First-principles data

K migration by the vacancy mechanism in Ni2Al3 (space group P-3m1) (on Ni's site, paired with a vacancy of Ni) was studied in PBEsol on r2SCAN geometries (remark: the same calculation in r2SCAN missed its lab check; an upper bound), where its activation energy of diffusion at a fixed vacancy concentration equals 0.55 eV.
a gas-phase ligand-exchange intermediate (reactants MoH(O)2Br + BH3, products MoH2(O)2 + BH2Br) (singlet, whose only reacting bonds are the old Mo-Br and the new Mo-H, off the path) was studied in ωB97X-D3(BJ), where its Mo-Br distance (bond that the reaction breaks) equals 2.43 Å, its Mo-Br Mayer bond order (bond that the reaction breaks) equals 1.03, its B-H distance (bond that the reaction breaks) equals 4.25 Å, its B-H Mayer bond order (bond that the reaction breaks) equals 0.00, its Mo-H distance (bond that the reaction forms) equals 1.66 Å and its Mo-H Mayer bond order (bond that the reaction forms) equals 0.89.
zinc blende ZnO with Li on 8.33% of the cation sites and Al on 8.33% of the cation sites (stress-free, one quasi-random Zn40Li4Al4O48 cell) was studied in DFT (LDA) (remark: not checked against measurements), where its lattice constant a equals 4.456 Å.
a shorted capacitor of wurtzite Al0.67Sc0.33N (0001) between Ti-ended TiN(111) electrodes (8 cation planes thick, ordered alloy with zigzag chains of the rarer cation, rock-salt TiN strained to fit the film, single domain, with Ga in place of all the outermost cations at its top interface, polarized toward the top interface, at the interface that the polarization points away from) was studied in r2SCAN+rVV10 (remark: not checked against measurements; the electrode is strained by up to 5.6%; an interface reacted), where its areal density of contacts from the film's Sc to the electrode's Ti equals 14.5 per nm², its shortest length of contacts from the film's Sc to the electrode's Ti equals 2.68 Å and its mean length of contacts from the film's Sc to the electrode's Ti equals 3.18 Å.
An O atom (in a molecule with no bond to the surface; bonded to H and C; donating an H bond to O) of intact adsorbed EtCOOH on hydroxylated (0001) surface of α-Al2O3 with a bridging OH density of 15.3 nm⁻² (surface coverage 0.73 nm⁻²) was studied in r2SCAN+rVV10, where its bond length O-H equals 1.05 Å, its bond length O-C equals 1.31 Å, its hydrogen-bond length from H to its acceptor (donated to O) equals 1.46 Å and its height above the adsorbate-free surface's top heavy atom equals 2.4 Å.
Within ωB97M-V//ωB97X-D3(BJ), the gas-phase ion-pair formation e⁻ + Rh(NMe2)3 → Rh(NMe2)2⁻ + NMe2⁺ (rearranged) + e⁻ (remark: not checked against measurements; far from the other functionals; a ground state's spin is unsure; spin-contaminated) is found to have a thermochemical threshold energy at 0 K of 6.97 eV.
Substitutional iron on the bismuth site in α-Bi2Se3 was studied in DD-RSH-CAM, where its distance from the Fe atom to its nearest neighbour, Se (charge 0) equals 2.61 Å, its displacement of the Fe atom from the lattice site (charge 0) equals 0.24 Å, its distance from the Fe atom to its nearest neighbour, Se (charge -1) equals 2.67 Å and its displacement of the Fe atom from the lattice site (charge -1) equals 0.15 Å.
Within r2SCAN with half a core hole, an O atom (of a hydroxyl; neighbours Ga at 1.95 Å (which has 5 O), In at 2.16 Å (5 O); H at 0.975 Å; 0.98 Å from the defect) at interstitial H (charge +1; as a hydroxyl; nearest metals Ga at 2.4 Å, Ga at 2.4 Å, In at 2.8 Å, In at 2.9 Å and Ga at 3.0 Å) in amorphous In-Ga oxide (In:Ga = 1:1) (1 eV broadening, energy scale calibrated to ZnO's measured peak) (remark: not checked against measurements; a learned potential made the glass; includes a lasting rearrangement of the glass) is found to have a peak cross-section of the O K-edge absorption (1st of 2 peaks) of 0.81 Mb and a peak cross-section of the O K-edge absorption (2nd of 2 peaks) of 1.53 Mb.